Simulation summary

| Crystal | Space group | Case | Functional | Remark | Result |
|---|---|---|---|---|---|
| NiO | R-3m | N substituting for O, 1 in 14 | DFT-PBEsol | - | lattice parameter a 2.915 Å; c 7.077 Å; average nearest-neighbor distance at the 6-coordinate dopant site 1.950 Å; relative variation of the volume per atom -0.710 % |
| (11-20)-oriented NiHgAl4 surface | No. 166 | film thickness 8.3 Å | MACE-MPA-0 (machine-learned potential) | - | surface energy per unit area 1.00 J/m^2 |
| Bi2Se | No. 164 | - | DFT-PBEsol | doubtful | DOS within ~0.4 eV of E_F 0.514 states/eV per atom |
| CdBrI | - | S substitutional on Br (S_Br) in a sheet, -0.8% in-plane biaxial strain, 1 in 12 substituted | DFT-PBEsol | doubtful | work function 6.49 eV |